{"compound": "hexagonal W₃NbS₈", "space_group": "P6̄m2, no. 187", "system": "+1% strain applied along the [0001] axis", "method": "PBE+D3(BJ)", "atomic volume [A^3/atom]": 17.8}